{"compound": "SiO2(101) (α-cristobalite, 4.9 single silanols/nm²)", "system": "band of the Si-O stretch of OH bonded to Si and Zn (one mode per cell) at the reacting site before the step Zn-O-H* + HfCl4 → Zn-O-HfCl3* + HCl (earlier: ZnMe2 binds at O-H and loses Me as CH4, then H2O replaces the grafted group's Me with OH, releasing CH4), simulation cell of 1.6 nm²", "method": "DFT-PBEsol", "remark": "not checked against measurements; rough, from few k-points", "infrared intensity (per cell, summed over both in-plane directions) [km/mol]": 170}
{"compound": "β-Si3N4(0001) covered with NH2 (6.0 nm⁻²) and NH (6.0 nm⁻²)", "system": "band of the symmetric N-H stretch of weakly hydrogen-bonded NH2 bonded to Hf and Si (2 modes per cell) at the reacting site after the step N-H* + N-HfCl3* → (N)2HfCl2* + HCl (earlier: HfCl4 binds at N-H and loses Cl as HCl), simulation cell of 1.5 nm²", "method": "r2SCAN+rVV10", "remark": "not checked against measurements; the product may have lower forms", "infrared intensity (per cell, field normal to the surface) [km/mol]": 3.2}
{"compound": "hydroxylated monoclinic HfO2(-111) with terminal and bridging OH densities of 2.3 and 2.3 nm⁻² respectively", "system": "band of the rock of CH2 bonded to C and Ga (3 modes per cell) at the reacting site after the step O-H* + GaEt3 → O-GaEt2* + C2H6, simulation cell of 1.3 nm²", "method": "rev-vdW-DF2", "remark": "not checked against measurements; the product may have lower forms", "infrared intensity (per cell, field normal to the surface) [km/mol]": 130}
{"compound": "Si(100)-(2×1), with one H on each dimer atom", "system": "band of the antisymmetric Si-O stretch of O bonded to C and Si (mixed with the O-C stretch of CH3 bonded to O; one mode per cell) at the reacting site after the step Si-H* + Si(nPr)(OMe)3 → Si-Si(nPr)(OMe)2* + MeOH, 1.2 nm² cell", "method": "DFT-PBEsol", "remark": "not checked against measurements; the product may have lower forms", "infrared intensity (per cell, field normal to the surface) [km/mol]": 8.7}
{"compound": "Ru(0001)-(2×2)-O (hcp hollow, 1/4 ML)", "system": "band of the C-C stretch of CH bonded to two C and Ru (the 3rd highest in wavenumber of 3 such; 3 modes per cell) at the reacting site after the step RuCp2 → C10H9Ru* + H* (RuCp2 dissociates at a C-H bond of a ring), simulation cell of 1.0 nm²", "method": "r2SCAN+rVV10", "remark": "not checked against measurements; the product may have lower forms", "infrared intensity (per cell, field normal to the surface) [km/mol]": 5.4}
{"compound": "amorphous InGaZnO4 surface carrying 6.9 × 10¹⁴ OH/cm²", "system": "band of the rock of CH3 bonded to C (mixed with the O-C stretch of CH2 bonded to C and O; C-C stretch of CH3 bonded to C; the 2nd highest in wavenumber of 3 such; 3 modes per cell) at the reacting site after the step O-H* + Si(OEt)4 → O-Si(OEt)3* + EtOH, simulation cell of 1.2 nm²", "method": "DFT-PBEsol", "remark": "not checked against measurements; one small patch, and a learned potential made the glass; the product may have lower forms", "infrared intensity (per cell, field normal to the surface) [km/mol]": 12}
{"compound": "Mo(110) with no preadsorbed species", "system": "band of the bend of CH bonded to two C and Mo (the 5th highest in wavenumber of 6 such; one mode per cell) at the reacting site after the step aniline → NHPh* + H* (aniline dissociates at a bond to H), simulation cell of 1.1 nm²", "method": "rev-vdW-DF2", "remark": "not checked against measurements; the product may have lower forms", "infrared intensity (per cell, field normal to the surface) [km/mol]": 2.4}
{"compound": "hydroxyl-terminated α-Al2O3(0001) (15.3 μ-OH/nm²)", "system": "band of the bend of OH bonded to two Al (the higher in wavenumber of 2 such; 2 modes per cell) at the reacting site after the step O-H* + HfBr4 → O-HfBr3* + HBr, simulation cell of 1.4 nm²", "method": "DFT-PBEsol", "remark": "not checked against measurements; the product may have lower forms", "infrared intensity (per cell, field normal to the surface) [km/mol]": 40}